formula  space group  system  theory  remark  result
single H2O inserted into amorphous In-Ga-Zn oxide (1:3:6 cation ratio) as an intact molecule or an OH pair  -  at a site beside a void where it rests at charge 0 as two hydroxyls, with O bonded to Ga at 1.94 Å, Zn at 1.97 Å, Zn at 2.25 Å, and O bonded to Zn at 1.95 Å, Zn at 1.97 Å  DD-PBE0  a learned potential made the glass; not checked against measurements, and a related check on crystals missed; one site in one model  ΔE(molecule → 2 OH) 0.00 eV
diamond cubic Si  Fd-3m  interstitial B, in the lowest form on its migration path  DFT (r2SCAN)  a rival form or path lies close; this method missed its lab check  minimum principal component of the elastic dipole tensor, charge state +1, Fermi level at the valence band maximum (positive for expansion) -3.8 eV; elastic dipole tensor, middle principal component, q = +1, E_F at VBM, positive if the defect expands the lattice -1.4 eV; maximum eigenvalue of the elastic dipole tensor P_ij for q = +1 and E_F = E_VBM (positive = expansive) -1.4 eV
the reaction CH3N(CH3)CH2CN(CH3)CH3* → CH3N(CH3)CCH2* + N(CH3)2* on Al/Ni-terminated NiAl(110)  -  -  r2SCAN+rVV10//rev-vdW-DF2  not checked against measurements  ΔE of reaction with adsorbates at infinite separation -0.15 eV
amorphous Ga-Zn oxide (Ga:Zn = 1:5)  -  Zn atom (bonded to 4 O; 3.90 Å from the defect) at an O vacancy (charge +2; the missing O was bonded to 4 Zn; nearest metals Zn at 2.4 Å, Zn at 2.5 Å, Zn at 2.5 Å, Zn at 2.7 Å and Zn at 3.6 Å)  LAK on r2SCAN geometries  such values missed their lab check; a learned potential made the glass; the sign means little, as η is near 1  ⁶⁷Zn quadrupolar coupling constant C_Q 38.6 MHz
gaseous PdCl(PMe3)  -  name: chloro(trimethylphosphine)palladium  ωB97M-V//ωB97X-D3(BJ)  not checked against measurements  first adiabatic ionization energy 7.24 eV
OH-terminated a-SiO₂, 4.1 OH/nm²  -  etch step (*O)2SiF2 + HCl(g) → (*O)SiClF2 + *OH (HCl breaking the Si-O back bond; once the site has reacted with 1 HF), one Si at the site coordinated before the step to F at 1.57 and 1.57 Å and O at 1.61 and 1.61 Å, 1.45 nm² simulation cell  ωB97M-V//r2SCAN+rVV10 with a CCSD(T) cluster correction  r2SCAN+rVV10 missed its lab check on barriers; one patch of a glass that a learned potential made; one site of one small amorphous model; the surface is metastable, as it has a lower form  energy barrier from the adsorbed state 1.56 eV; energy of the transition state relative to the isolated reactants 1.16 eV; E_a,rev 1.05 eV
solution-phase reaction Si(OH)(CH₃)(SiH₃)₂ + H₂O → Si(OH)₂(CH₃)(SiH₃) + SiH₄ (solvent: water)  -  1 mol dm⁻³ in pure water, undissociated forms, no explicit solvent  ωB97M-V/C-PCM//B3LYP-D4  checked against only a few measurements  G(products) − G(reactants) at 25 °C -121.1 kJ/mol
gas-phase CH₄ activation by RhCl(PF₃)₂ through oxidative addition to yield RhH(CH₃)Cl(PF₃)₂  -  -  PBE0-D3(BJ)//ωB97X-D3(BJ)  the same calculation in ωB97M-V missed its lab check on transition metals' reaction enthalpies  enthalpy of reaction at 298 K 40.0 kJ/mol
amorphous Hf2Si2O5N2  -  reaction Hf-O + H2O → Hf-OH + H-O of one molecule with one Hf-O bond, at one 1.89 Å bond picked as typical, with the attacked Hf bonded to 3 O and 2 N, and the leaving O to 1 Si and 1 Hf at an angle of 157° to the bond  PBE0-D3(BJ) on r2SCAN+rVV10 geometries  the same calculation in r2SCAN+rVV10 missed its lab check on reaction energies; a learned potential made the glass; the search is unsure in glasses with a metal; the attacked bond doesn't fully break  ΔE_r with respect to the isolated gas molecule and the empty glass host (exothermic if < 0) 0.45 eV
monolayer WSe₂ capped with one WSSe layer (S-W-Se, Se facing up) in AbA CaC stacking order  -  stacking listed bottom to top, anions in uppercase, layers strained to a common in-plane lattice constant  RPA@PBEsol on r2SCAN+rVV10 geometries  not checked against measurements; sensitive to the layer spacing, which this method didn't relax  stacking energy relative to AbA BcB 7.33 meV per unit cell
Co(0001) with an adatom  -  reaction Co(tfac)2* → Co(tfac)2(g) (tfac = trifluoroacetylacetonate) at the added Co atom (originally bonded to 3 Co), 1.31 nm² cell  RPBE//r2SCAN+rVV10  not checked against measurements; another spin state is close in energy; crowded by its periodic images  E_des(etch product) -1.35 eV
chain-C6 adsorbed on Al/Sc-terminated Al3Sc(111)  -  chain-C6: a chain of bare carbon atoms  RPBE//rev-vdW-DF2  the same calculation in rev-vdW-DF2 missed its lab check  ΔE_f [CH₄(g)/H₂(g) reference] 11.81 eV